When Ti-site Os (Os_Ti) in rutile titanium(IV) oxide (charge 0, spin 1, about D2h symmetry, nucleus: Os with 6 O at 1.95 to 2.01 Å, part of the defect and with the most spin) is calculated with PBEsol on HSE06 geometries (remark: transition-metal guests' couplings missed their lab check; much of the isotropic part may be the PAW potential's error; the PAW potential made test molecules' isotropic parts too large; the orbital term is left out, and may be large; the isotropic part lacks core polarization), the isotropic ¹⁸⁹Os hyperfine coupling a is -211 MHz.
When Os on Sn's site in rutile SnO2 (P42/mnm) (charge +3, spin 1/2, about D2h symmetry, nucleus: Os with 6 O at 1.85 to 1.89 Å, part of the defect and with the most spin) is calculated with hybrid DFT (HSE06) (remark: transition-metal guests' couplings missed their lab check; much of the isotropic part may be the PAW potential's error; the PAW potential made test molecules' isotropic parts too large; the orbital term is left out, and may be large; the isotropic part lacks core polarization; in a test radical the isotropic part was over 25% off the all-electron value), the isotropic ¹⁸⁹Os hyperfine coupling a is -235 MHz.